{"formula": "EuB6", "sg": "#221", "case": "neutral europium monovacancy, 28-atom host supercell, B-rich regime", "xc": "GGA-PBEsol", "E_f [eV]": 2.04}
{"formula": "Sc2Ge2Te5", "sg": "#164", "case": "neutral germanium monovacancy, 36-atom supercell, referenced to the pure elements", "xc": "LDA", "remark": "doubtful: it includes the strain energy of another functional's geometry", "E_f [eV]": 0.43}
{"formula": "Cd5S2SeTe2", "sg": "Cm", "case": "neutral Te vacancy (site 1 of 2), 30-atom cell, from the pure elements", "xc": "LDA", "E_f [eV]": 2.09}
{"formula": "Ga6P5As", "sg": "#25", "case": "neutral arsenic-on-phosphorus antisite (site 3 of 3), 24-atom supercell, referenced to the pure elements", "xc": "PBEsol+D3", "remark": "doubtful: it includes the strain energy of another functional's geometry", "E_f [eV]": 0.08}
{"formula": "GaAlF6", "sg": "#123", "case": "neutral aluminum monovacancy, 32-atom supercell, referenced to the pure elements", "xc": "MACE-MPA-0 (machine-learned potential)", "E_f [eV]": 17.45}
{"formula": "GaInN2", "sg": "#160", "case": "neutral gallium-on-indium antisite, 28-atom supercell, referenced to the pure elements", "xc": "PET-OMat-S (machine-learned potential)", "E_f [eV]": -1.26}
{"formula": "V3MnLi2O8", "sg": "#146", "case": "neutral oxygen monovacancy (next to 1 Mn and 3 V), 28-atom supercell, referenced to the pure elements", "xc": "r²SCAN", "remark": "doubtful: it includes the strain energy of another functional's geometry", "E_f [eV]": 5.29}
{"formula": "TiZrSe4", "sg": "#10", "case": "neutral titanium self-interstitial, 24-atom supercell, referenced to the pure elements", "xc": "rev-vdW-DF2", "remark": "doubtful: it includes the strain energy of another functional's geometry", "E_f [eV]": -1.63}
{"formula": "Si5C", "sg": "#187", "case": "neutral silicon monovacancy (site 1 of 5), 36-atom host supercell, Si-rich regime", "xc": "PET-OMat-S (machine-learned potential)", "E_f [eV]": 1.88}
{"formula": "ZrHfCN", "sg": "#160", "case": "neutral helium interstitial, 28-atom supercell, referenced to the pure elements", "xc": "r²SCAN", "E_f [eV]": 3.95}
{"formula": "Si2CGe", "sg": "R3m", "case": "neutral Ge vacancy (site 2 of 2), 32-atom cell, from the pure elements", "xc": "GGA-PBEsol", "E_f [eV]": -1.07}
{"formula": "YScSi2O7", "sg": "C2/m", "case": "neutral Si interstitial, 44-atom cell, from the pure elements", "xc": "SevenNet-l3i5 (machine-learned potential)", "E_f [eV]": 4.24}
{"formula": "Zn3CdO4", "sg": "#156", "case": "neutral oxygen monovacancy (site 2 of 4), 32-atom supercell, referenced to the pure elements", "xc": "GGA-PBEsol", "E_f [eV]": 3.95}
{"formula": "AlGa2In2N5", "sg": "#160", "case": "neutral indium monovacancy (site 2 of 2), 40-atom supercell, referenced to the pure elements", "xc": "LDA", "E_f [eV]": 3.49}
{"formula": "Ga3PAs2", "sg": "#156", "case": "neutral phosphorus-on-gallium antisite (site 3 of 6), 36-atom supercell, referenced to the pure elements", "xc": "WC", "E_f [eV]": 2.44}
{"formula": "Mg3B2O6", "sg": "#58", "case": "neutral boron monovacancy, 44-atom supercell, referenced to the pure elements", "xc": "PET-OMat-S (machine-learned potential)", "E_f [eV]": 10.07}
{"formula": "marcasite-type RuSb2", "case": "neutral ruthenium monovacancy, 24-atom host supercell, Sb-rich regime", "xc": "r²SCAN", "E_f [eV]": 1.29}
{"formula": "MnCa6N5", "sg": "#193", "case": "neutral calcium self-interstitial, 24-atom supercell, referenced to the pure elements", "xc": "GGA-PBEsol", "E_f [eV]": 2.46}
{"formula": "GaYInScN4", "sg": "#10", "case": "neutral indium-on-scandium antisite, 32-atom supercell, referenced to the pure elements", "xc": "BLYP", "remark": "doubtful: it includes the strain energy of another functional's geometry", "E_f [eV]": 4.92}
{"formula": "Al10MoW", "sg": "#149", "case": "neutral aluminum monovacancy (site 2 of 5), 36-atom supercell, referenced to the pure elements", "xc": "PET-OMAD-S (machine-learned potential)", "E_f [eV]": 1.53}
{"formula": "honeycomb IrNa2O3", "case": "neutral sodium monovacancy (site 3 of 3), 36-atom supercell, referenced to the pure elements", "xc": "GGA-PBE", "remark": "doubtful: it includes the strain energy of another functional's geometry", "E_f [eV]": 1.75}
{"formula": "Ge4SSe3", "sg": "Pm", "case": "neutral Ge-on-S antisite, 32-atom cell, from the pure elements", "xc": "PET-OMat-S (machine-learned potential)", "remark": "doubtful: it includes the strain energy of another functional's geometry", "E_f [eV]": 2.08}
{"formula": "Sn3PbSe4", "sg": "Pm-3m", "case": "neutral Se-on-Pb antisite, 32-atom cell, from the pure elements", "xc": "GGA-PBE", "remark": "doubtful: it includes the strain energy of another functional's geometry", "E_f [eV]": 2.30}
{"formula": "Cd3S2Te", "sg": "#156", "case": "neutral cadmium monovacancy (next to 1 S and 3 Te), -3% biaxial strain in the (0001) plane of the ordered structure, 24-atom supercell, referenced to the pure elements", "xc": "SevenNet-l3i5 (machine-learned potential)", "E_f [eV]": 0.80}
{"formula": "Sc4InYN6", "sg": "#65", "case": "neutral nitrogen monovacancy (site 1 of 4), 24-atom supercell, referenced to the pure elements", "xc": "GGA-PBEsol", "remark": "doubtful: it includes the strain energy of another functional's geometry", "E_f [eV]": 1.92}
{"formula": "AlIn2Sb3", "sg": "#156", "case": "neutral antimony monovacancy (next to 4 In), 24-atom supercell, referenced to the pure elements", "xc": "PBE+D3", "E_f [eV]": 2.16}
{"formula": "SnSi3C2Ge2", "sg": "P3m1", "case": "neutral Ge-on-Sn antisite, 32-atom cell, from the pure elements", "xc": "PW91", "remark": "doubtful: it includes the strain energy of another functional's geometry", "E_f [eV]": -0.42}
{"formula": "AuZn", "sg": "P63/mmc", "case": "neutral Au vacancy, 32-atom cell, Au-rich", "xc": "GGA-PBEsol", "E_f [eV]": 1.19}
{"formula": "Ga3In5Se5S3", "sg": "#1", "case": "neutral selenium-on-indium antisite (site 5 of 5), 32-atom supercell, referenced to the pure elements", "xc": "optB86b-vdW", "remark": "doubtful: it includes the strain energy of another functional's geometry", "E_f [eV]": 2.09}
{"formula": "SnGe3O8", "sg": "#71", "case": "neutral germanium monovacancy (site 2 of 2), 36-atom supercell, referenced to the pure elements", "xc": "GGA-PBEsol", "E_f [eV]": 11.79}
{"formula": "Ge3Si3N8", "sg": "#174", "case": "neutral hydrogen interstitial, 28-atom supercell, referenced to the pure elements", "xc": "SevenNet-l3i5 (machine-learned potential)", "E_f [eV]": 0.55}
{"formula": "Cd2TeSe", "sg": "#21", "case": "neutral cadmium-on-tellurium antisite, 32-atom supercell under -3.6% (110) biaxial strain ({100} of the parent cubic lattice), pure-element chemical potentials", "xc": "LDA", "remark": "doubtful: it includes the strain energy of another functional's geometry", "E_f [eV]": 2.63}